r2SCAN meta-GGA predicts that Cu substituting for Cd in ilmenite CdSnO3 in R-3 (1 in 8) has a total spin magnetic moment of the cell of 0.999 μ_B and a largest local magnetic moment (spin contribution) of 0.658 μ_B.
DSH predicts that the point defect Ta(W) in monoclinic Mg3WO6 in P2_1/c (site fraction 1/4) has a calculated largest energy gap near the Fermi level of 4.049 eV, a total spin magnetic moment of the cell of 1 μ_B and a largest local magnetic moment (spin contribution) of 0.370 μ_B.
HSE06 hybrid DFT predicts that the point defect Cd(Ga) (site 2 of 5) in monoclinic In3Ga5P8 in Cm (site fraction 1/15) has a calculated largest energy gap near the Fermi level of 1.535 eV and a calculated E_LUMO − E_HOMO of 0.000 eV.
GGA-PBEsol gives orthorhombic Ru2AgCu3(010) in Amm2 (thickness t = 6.3 Å) a density of electronic states g(E) within roughly 0.2 eV on either side of the Fermi level of 1.163 states/eV per atom.
PET-OMAD-S (machine-learned potential) predicts that the (010) surface of SrPt2SnAs in P21/m (8.9 Å film) has a surface energy γ of 0.69 J m-2.
GGA-PBEsol predicts that a sheet of Sn4Se3S5 (remark: doubtful) has an ionization potential (IP) of 6.21 eV.
HSE12 predicts that monoclinic Mg2Zn2S3Te(010) in Cm (thickness t = 4.0 Å) has a conduction band minimum below the vacuum level of 2.68 eV.
GGA-PBEsol predicts that VTa2NbC4 in R-3m has a cell volume per atom of 10.4 Å³/atom.